We ran one-shot HSE06 on r2SCAN+rVV10 orbitals and geometries on a free-standing (01-11) film of 6 cation layers cut from hexagonal (P-3m1) La2O3 (hkl for a 3.9 × 3.9 × 6.1 Å cell, 2×1 in-plane cell, +3 H2O per face per 55 Å²) (remark: not checked against measurements) and found that its energy relative to the bulk hexagonal (P-3m1) phase and free H2O at 0 K is -102.6 meV per cation.